First-principles data

Crystal & Space group & System & Theory & Result \\
\hline
orthorhombic BaTiO$_{3}$ & No. 20 & Ba-site Gd (Gd$_{\mathrm{Ba}}$) (site 1 of 2), 1 out of 6 & r2SCAN meta-GGA & substitution energy 0.28 eV \\
tetragonal Li$_{2}$TlAsS$_{4}$ (100) & No. 121 & 13.2 Å thin film & TM & ionization potential 5.96 eV \\